First-principles data

Fe$_{2}$CoCuN (space group P4/mmm) / DFT-r2SCAN / electron occupation of the 3d subshell per iron atom 6.6 / Fe 3d-band center vs. E$_{F}$ (occupied states) -3.19 eV / electron occupation of the 3d subshell per cobalt atom 7.7 / Co 3d-band center vs. E$_{F}$ (occupied states) -2.63 eV / electron occupation of the 3d subshell per copper atom 9.7 / Cu 3d-band center vs. E$_{F}$ (occupied states) -3.09 eV
intermetallic Ti2TcGa (space group P4/mmm, tetragonal) / DFT-r2SCAN / electron occupation of the 3d subshell per titanium atom 2.9 / Ti 3d-band center vs. E$_{F}$ (occupied states) -2.10 eV / electron occupation of the 4d subshell per technetium atom 6.2 / Tc 4d-band center vs. E$_{F}$ (occupied states) -2.53 eV / electron occupation of the 4s subshell per gallium atom 1.2 / Ga 4s-band center vs. E$_{F}$ (occupied states) -7.18 eV
Rh$_{5}$In$_{2}$As (space group Pbam) / DFT-r2SCAN / electron occupation of the 4s subshell per arsenic atom 1.5 / As 4s-band center vs. E$_{F}$ (occupied states) -12.44 eV / electron occupation of the 4p subshell per arsenic atom 3.3 / As 4p-band center vs. E$_{F}$ (occupied states) -5.08 eV
La$_{8}$Co$_{4}$Au (space group C2/m) / DFT-r2SCAN / electron occupation of the 5d subshell per gold atom 9.5 / Au 5d-band center vs. E$_{F}$ (occupied states) -5.24 eV
Hf$_{2}$Zn$_{3}$Al (space group Pmm2) / DFT-r2SCAN / electron occupation of the 5d subshell per hafnium atom 3.6 / Hf 5d-band center vs. E$_{F}$ (occupied states) -2.07 eV / electron occupation of the 3d subshell per zinc atom 9.9 / Zn 3d-band center vs. E$_{F}$ (occupied states) -7.44 eV / electron occupation of the 3p subshell per aluminum atom 2.8 / Al 3p-band center vs. E$_{F}$ (occupied states) -3.14 eV
Na$_{2}$CuHgF$_{6}$ (space group P2$_{1}$/c) / r2SCAN+U / electron occupation of the 3d subshell per copper atom 9.1 / band center ε_3d − E$_{VBM}$ of occupied Cu states -2.77 eV / electron occupation of the 5d subshell per mercury atom 9.9 / band center ε_5d − E$_{VBM}$ of occupied Hg states -4.30 eV / electron occupation of the 2p subshell per fluorine atom 5.7 / band center ε_2p − E$_{VBM}$ of occupied F states -2.76 eV
ordered Ta$_{0.5}$Nb$_{0.5}$B (space group Amm2) / DFT-r2SCAN / electron occupation of the 5d subshell per tantalum atom 3.9 / Ta 5d-band center vs. E$_{F}$ (occupied states) -3.32 eV / electron occupation of the 4d subshell per niobium atom 4.1 / Nb 4d-band center vs. E$_{F}$ (occupied states) -3.26 eV / electron occupation of the 2p subshell per boron atom 2.5 / B 2p-band center vs. E$_{F}$ (occupied states) -4.63 eV
La$_{2}$Pt$_{4}$SnSb$_{3}$ (space group P-4m2) / DFT-r2SCAN / electron occupation of the 5d subshell per lanthanum atom 2.1 / La 5d-band center vs. E$_{F}$ (occupied states) -2.65 eV / electron occupation of the 4f subshell per lanthanum atom 0.2 / La 4f-band center vs. E$_{F}$ (occupied states) -1.83 eV / electron occupation of the 5d subshell per platinum atom 9.1 / Pt 5d-band center vs. E$_{F}$ (occupied states) -3.76 eV
C$_{26}$H$_{32}$N$_{4}$O$_{8}$Zn (space group P-1) / r2SCAN+rVV10 / electron occupation of the 2p subshell per carbon atom 2.7 / band center ε_2p − E$_{VBM}$ of occupied C states -5.69 eV / electron occupation of the 2p subshell per oxygen atom 4.6 / band center ε_2p − E$_{VBM}$ of occupied O states -4.15 eV
Sc$_{4}$Co$_{2}$RuSn (space group R-3m) / DFT-r2SCAN / electron occupation of the 5s subshell per tin atom 1.4 / Sn 5s-band center vs. E$_{F}$ (occupied states) -7.99 eV / electron occupation of the 5p subshell per tin atom 3.4 / Sn 5p-band center vs. E$_{F}$ (occupied states) -2.74 eV
Sr$_{2}$GaRuO$_{6}$ (space group Fm-3m) / DFT-r2SCAN / electron occupation of the 4s subshell per gallium atom 0.4 / band center ε_4s − E$_{VBM}$ of occupied Ga states -7.53 eV / electron occupation of the 4p subshell per gallium atom 0.7 / band center ε_4p − E$_{VBM}$ of occupied Ga states -5.07 eV / electron occupation of the 4d subshell per ruthenium atom 5.6 / band center ε_4d − E$_{VBM}$ of occupied Ru states -4.53 eV
MnFe$_{2}$Te$_{3}$ (space group P2$_{1}$/m) / r2SCAN+rVV10 / electron occupation of the 3d subshell per manganese atom 5.5 / Mn 3d-band center vs. E$_{F}$ (occupied states) -3.42 eV / electron occupation of the 3d subshell per iron atom 6.6 / Fe 3d-band center vs. E$_{F}$ (occupied states) -3.25 eV / electron occupation of the 5s subshell per tellurium atom 1.9 / Te 5s-band center vs. E$_{F}$ (occupied states) -11.66 eV
Hf$_{2}$Co$_{2}$Sn (space group P4/mbm) / DFT-r2SCAN / electron occupation of the 5p subshell per tin atom 3.0 / Sn 5p-band center vs. E$_{F}$ (occupied states) -3.69 eV
PdPt$_{9}$Sn$_{2}$ (space group P4/mmm) / DFT-r2SCAN / electron occupation of the 5p subshell per tin atom 2.5 / Sn 5p-band center vs. E$_{F}$ (occupied states) -5.33 eV
BaZnSbF$_{7}$ (space group P2$_{1}$/c) / DFT-r2SCAN / electron occupation of the 5p subshell per barium atom 6.0 / band center ε_5p − E$_{VBM}$ of occupied Ba states -10.55 eV / electron occupation of the 3d subshell per zinc atom 10 / band center ε_3d − E$_{VBM}$ of occupied Zn states -4.01 eV / electron occupation of the 5s subshell per antimony atom 1.7 / band center ε_5s − E$_{VBM}$ of occupied Sb states -5.23 eV
Rb$_{3}$Ce$_{3}$ZrSe$_{8}$ (space group R-3m) / r2SCAN+rVV10 / electron occupation of the 4p subshell per selenium atom 4.8 / band center ε_4p − E$_{VBM}$ of occupied Se states -2.79 eV
SrIr2Al3 (space group Cmcm) / DFT-r2SCAN / electron occupation of the 5d subshell per iridium atom 8.3 / Ir 5d-band center vs. E$_{F}$ (occupied states) -2.99 eV / electron occupation of the 3p subshell per aluminum atom 2.3 / Al 3p-band center vs. E$_{F}$ (occupied states) -3.39 eV
PbMgSn$_{2}$Cl$_{8}$ (space group P2/m) / r2SCAN+rVV10 / electron occupation of the 6s subshell per lead atom 2.0 / band center ε_6s − E$_{VBM}$ of occupied Pb states -6.70 eV / electron occupation of the 6p subshell per lead atom 1.2 / electron occupation of the 5s subshell per tin atom 2.0 / band center ε_5s − E$_{VBM}$ of occupied Sn states -4.60 eV / electron occupation of the 5p subshell per tin atom 1.3
TiMn$_{6}$Ge$_{6}$ (space group P6/mmm) / DFT-r2SCAN / electron occupation of the 4p subshell per germanium atom 3.0 / Ge 4p-band center vs. E$_{F}$ (occupied states) -3.76 eV
BaMg$_{2}$V$_{2}$O$_{8}$ (space group I4$_{1}$/acd) / DFT-r2SCAN / electron occupation of the 5p subshell per barium atom 5.9 / band center ε_5p − E$_{VBM}$ of occupied Ba states -9.86 eV / electron occupation of the 3d subshell per vanadium atom 2.9 / band center ε_3d − E$_{VBM}$ of occupied V states -2.81 eV / electron occupation of the 2p subshell per oxygen atom 5.0 / band center ε_2p − E$_{VBM}$ of occupied O states -1.78 eV
Be$_{3}$Mn$_{4}$Ge$_{3}$O$_{12}$S (space group P-43n) / r2SCAN+U / electron occupation of the 3d subshell per manganese atom 5.2 / band center ε_3d − E$_{VBM}$ of occupied Mn states -2.08 eV / electron occupation of the 4s subshell per germanium atom 0.5 / band center ε_4s − E$_{VBM}$ of occupied Ge states -7.97 eV / electron occupation of the 4p subshell per germanium atom 1.0 / band center ε_4p − E$_{VBM}$ of occupied Ge states -4.93 eV
MnCo4Ga5 (space group P4/mmm) / DFT-r2SCAN / electron occupation of the 3d subshell per manganese atom 5.8 / Mn 3d-band center vs. E$_{F}$ (occupied states) -2.53 eV / electron occupation of the 3d subshell per cobalt atom 8.0 / Co 3d-band center vs. E$_{F}$ (occupied states) -1.82 eV / electron occupation of the 4s subshell per gallium atom 1.1 / Ga 4s-band center vs. E$_{F}$ (occupied states) -7.74 eV
NaBa4B10O18ClF2 (space group P21/c) / DFT-r2SCAN / electron occupation of the 3p subshell per chlorine atom 5.8 / band center ε_3p − E$_{VBM}$ of occupied Cl states -0.57 eV / electron occupation of the 2p subshell per fluorine atom 5.8 / band center ε_2p − E$_{VBM}$ of occupied F states -2.24 eV
YNi$_{4}$B (space group P6/mmm) / DFT-r2SCAN / electron occupation of the 4d subshell per yttrium atom 2.2 / Y 4d-band center vs. E$_{F}$ (occupied states) -2.98 eV / electron occupation of the 3d subshell per nickel atom 8.8 / Ni 3d-band center vs. E$_{F}$ (occupied states) -2.16 eV / electron occupation of the 2p subshell per boron atom 2.7 / B 2p-band center vs. E$_{F}$ (occupied states) -4.52 eV
Fe$_{3}$Co$_{3}$Ga$_{2}$ (space group Pmmm) / DFT-r2SCAN / electron occupation of the 3d subshell per iron atom 6.7 / Fe 3d-band center vs. E$_{F}$ (occupied states) -2.89 eV / electron occupation of the 3d subshell per cobalt atom 7.9 / Co 3d-band center vs. E$_{F}$ (occupied states) -2.21 eV / electron occupation of the 4s subshell per gallium atom 1.2 / Ga 4s-band center vs. E$_{F}$ (occupied states) -7.66 eV
C$_{3}$H$_{6}$ClN$_{3}$O$_{4}$ (space group Cmc2$_{1}$) / r2SCAN+rVV10 / electron occupation of the 2p subshell per nitrogen atom 2.3 / band center ε_2p − E$_{VBM}$ of occupied N states -7.18 eV / electron occupation of the 3p subshell per chlorine atom 5.7 / band center ε_3p − E$_{VBM}$ of occupied Cl states -0.25 eV
Ca$_{2}$MgSn$_{2}$ (space group P4/mbm) / DFT-r2SCAN / electron occupation of the 5s subshell per tin atom 1.7 / Sn 5s-band center vs. E$_{F}$ (occupied states) -7.16 eV / electron occupation of the 5p subshell per tin atom 3.9 / Sn 5p-band center vs. E$_{F}$ (occupied states) -1.91 eV
TaW2MoB4 (space group Pmm2) / DFT-r2SCAN / electron occupation of the 2p subshell per boron atom 2.5 / B 2p-band center vs. E$_{F}$ (occupied states) -5.81 eV
FeRhSbO$_{6}$ (space group P-31c) / r2SCAN+U / electron occupation of the 5p subshell per antimony atom 1.0 / Sb 5p-band center vs. E$_{F}$ (occupied states) -5.71 eV / electron occupation of the 2p subshell per oxygen atom 5.0 / O 2p-band center vs. E$_{F}$ (occupied states) -3.66 eV
Hf$_{6}$Zn$_{6}$N (space group Fd-3m) / DFT-r2SCAN / electron occupation of the 5d subshell per hafnium atom 3.3 / Hf 5d-band center vs. E$_{F}$ (occupied states) -1.90 eV / electron occupation of the 3d subshell per zinc atom 9.9 / Zn 3d-band center vs. E$_{F}$ (occupied states) -7.40 eV / electron occupation of the 2p subshell per nitrogen atom 4.2 / N 2p-band center vs. E$_{F}$ (occupied states) -5.02 eV
Ba5In6 (space group P-6m2) / DFT-r2SCAN / electron occupation of the 5p subshell per barium atom 6.0 / Ba 5p-band center vs. E$_{F}$ (occupied states) -14.32 eV / electron occupation of the 5s subshell per indium atom 1.4 / In 5s-band center vs. E$_{F}$ (occupied states) -5.07 eV / electron occupation of the 5p subshell per indium atom 2.6 / In 5p-band center vs. E$_{F}$ (occupied states) -1.79 eV
C$_{15}$H$_{17}$N$_{5}$S$_{2}$ (space group P-1) / r2SCAN+rVV10 / electron occupation of the 3p subshell per sulfur atom 4.1 / band center ε_3p − E$_{VBM}$ of occupied S states -3.11 eV